Computed values

Q: What does r2SCAN molecular dynamics give for a recoiling O atom in HfO2 (monoclinic baddeleyite structure, axes a < b < c, β = 99°, bonded to 4 Hf, 192-atom cell at 0 K, kicked about 3° off [100], 61° from pointing at a bonded neighbour, on a line that passes 1.1 Å from the O atom 2.8 Å ahead) (remark: not checked against measurements)?
A: The stored defect energy after relaxation (42.8 eV PKA) is 5.59 eV.

Task: estimate the HSE06 on r2SCAN geometries result for a struck Sb lattice atom in Sb2Te3 (tetradymite structure, primary knock-on atom coordinated by 6 Te, 140-atom simulation cell at 0 K with the r2SCAN+rVV10 lattice, recoil roughly antiparallel to one bond (about 3° off), 3° from the nearest bond direction, 127° from [0001], straight-line path passing 0.2 Å from the Te atom 3.2 Å ahead, single 22.6 eV recoil event) (remark: not checked against measurements).
Answer: E_stored (relaxed defect configuration) 2.67 eV

Q: What does PBEsol on r2SCAN geometries give for a struck As lattice atom in AlAs (F-43m) (46.9 eV transferred to an atom coordinated to 4 Al, single event, 144 atoms per cell, 0 K, initial momentum along [-0.08 -1 -0.75], 33° off the direction to a bonded atom, As lying 4.0 Å downrange at a lateral offset of 0.6 Å) (remark: not checked against measurements)?
A: The E_stored (relaxed defect configuration) is 10.82 eV.

Task: estimate the r2SCAN molecular dynamics result for a recoiling As atom in InGaAs2 (CuAu-ordered zinc blende structure, bonded to 2 Ga and 2 In, 144-atom cell at 0 K, kicked along [-1 0.25 0.08], 41° from pointing at a bonded neighbour, on a line that passes 1.6 Å from the Ga atom 1.9 Å ahead) (remark: not checked against measurements).
Answer: stored defect energy after relaxation (17.2 eV PKA) 5.57 eV

Task: estimate the PBEsol on r2SCAN geometries result for a struck N lattice atom in GaN (P6_3mc) (wurtzite-type, 192-atom supercell at 0 K, one trajectory, recoil atom 4-fold coordinated by Ga, launched with 32.6 eV along [0.11 0.08 -0.19 -1], 10° from head-on with a bonding partner, Ga atom 1.9 Å along the launch line and 0.3 Å off it) (remark: not checked against measurements).
Answer: E_stored (relaxed defect configuration) 7.40 eV

Q: What does DFT-r2SCAN give for a struck Se lattice atom in WSe2 (2H structure, 3-fold W coordination, 150 atoms per simulation cell, 0 K, r2SCAN+rVV10 lattice, initial velocity ≈3° from [10-10] and 65° from one of the atom's outgoing bond vectors, along a line missing the W 3.9 Å ahead by 1.5 Å, single 51.4 eV recoil event) (remark: not checked against measurements)?
A: The E_stored (relaxed defect configuration) is 7.64 eV.

Task: estimate the DFT-r2SCAN result for a recoiling Si atom in SiC (P63mc) (4H polytype, on one of the polytype's inequivalent sites, bonded to 4 C, 192-atom cell at 0 K, kicked about 3° off [000-1], 68° from pointing at a bonded neighbour, on a line that passes 0.2 Å from the C atom 3.1 Å ahead, one trajectory after a recoil of 42.8 eV) (remark: not checked against measurements).
Answer: E_stored (relaxed defect configuration) 6.54 eV

Task: estimate the r2SCAN molecular dynamics result for a struck B lattice atom in BN (F-43m) (4 N nearest neighbours, 184-atom supercell at 0 K, initial velocity ~3° from [100] and 53° from the vector to one of those neighbours, aimed to pass 0.2 Å from the B atom 3.6 Å ahead) (remark: not checked against measurements).
Answer: stored defect energy after relaxation (35.7 eV PKA) 15.49 eV

Q: What does HSE06 on r2SCAN geometries give for a struck W lattice atom in WS2 (2H polytype, 6-fold S-coordinated, 150-atom supercell at 0 K, r2SCAN+rVV10 lattice constants, recoil along [-0.32 1 -0.68 -0.47], 16° from the nearest bond direction, impact parameter 0.7 Å to the S atom 2.3 Å ahead, single trajectory at a 18.8 eV recoil) (remark: not checked against measurements)?
A: The E_stored (relaxed defect configuration) is 10.26 eV.

Task: estimate the RPBE on r2SCAN geometries result for a recoiling Si atom in SiGe (F-43m) (bonded to 4 Ge, 144-atom cell at 0 K, kicked along [-1 0.15 0.55], 46° from pointing at a bonded neighbour, on a line that passes 1.1 Å from the Ge atom 4.5 Å ahead, one trajectory after a recoil of 29.7 eV) (remark: not checked against measurements).
Answer: E_stored (relaxed defect configuration) 2.59 eV